Within r²SCAN, Rb2PtSe2 [Immm] is found to have a highest zone-center phonon frequency of the computed cell of 210.9 cm-1.
Within SevenNet-l3i5 (machine-learned potential), ordered MnAs$_{3.5}$P$_{0.5}$ [P1, triclinic] is found to have a highest zone-center phonon frequency of the computed cell of 383.4 cm-1.
ordered In$_{2}$Se$_{0.5}$S$_{2.5}$ [Cm, monoclinic] was studied in PET-MAD-S 1.6+D3(BJ) (machine-learned potential), where its highest zone-center phonon frequency of the computed cell equals 319.6 cm-1 and its ΔH$_{mix}$ relative to In$_{2}$S$_{3}$ (Cm) and In$_{2}$Se$_{3}$ (Cm) equals 4.316 meV atom⁻¹.
IrRhP2S2 [P21] was studied in HSE, where its highest zone-center phonon frequency of the computed cell equals 492.5 cm-1 and its ΔH$_{mix}$ relative to IrPS (P213) and RhPS (P213) equals -0.625 meV atom⁻¹.